When Zr on Hf's site next to interstitial Cu in monoclinic HfO2 (P21/c) (charge 0, spin 1/2, about C1 symmetry, nucleus: Hf with 7 O at 2.07 to 2.27 Å and 1 Cu at 2.72 Å, 3.39 Å from the atom with the most spin) is calculated with r²SCAN on HSE06 geometries (remark: hardly checked against measurements for such a metal; this charge is never the stable one; the isotropic part lacks core polarization), the isotropic hyperfine coupling constant of ¹⁷⁷Hf is -11.2 MHz and the ¹⁷⁷Hf anisotropic hyperfine parameter b (A∥ = a + 2b) is 2.39 MHz.